Computed values

- bare TiN(100), surface Ti atom (bonded to 5 N, and to Cl of the adsorbate; 0.1 Å below the adsorbate-free surface's top heavy atom; one of 2 alike) beside intact adsorbed HfCp2Cl2, coverage 0.86 per nm²: RPBE ΔSCF on r²SCAN+rVV10 geometries (remark: its lab check passed, but had no case like this) Ti 2p3/2 BE shift from the substrate signal 0.12 eV
- OH-terminated anatase TiO2(001) (4.7 terminal OH nm⁻²), Ti atom (in F2HOTi; bonded to 2 F and O, and to 2 O of the surface) of the adsorbed product of the step O-TiF3* + H2O → O-TiF2(OH)* + HF (earlier: TiF4 binds at O-H and loses F as HF), adsorption density 0.78 nm⁻²: PBEsol ΔSCF on r²SCAN+rVV10 geometries (remark: its lab check passed, but had no case like this; the real surface's full reconstruction is left out; the product may have lower forms; less sure, as electrons probably drifted into a level that the hole pulls down; less sure for a transition metal in a compound) Ti 2p3/2 BE shift from the substrate signal 0.37 eV
- clean (001)-oriented C54 TiSi2 surface, surface Ti atom (bonded to 7 Si, and to N of the adsorbate; 0.3 Å above the adsorbate-free surface's top heavy atom) beside intact adsorbed W(NtBu)2(NMe2)2, adsorption density 0.64 nm⁻²: RPBE ΔSCF on r²SCAN+rVV10 geometries (remark: its lab check passed, but had no case like this; the thin slab distorts; the surface is metastable, as it has a lower form; partly dissociated, with a bond stretched by over 18%; a bond of the surface opens) Ti 2p3/2 BE shift from the substrate signal 0.73 eV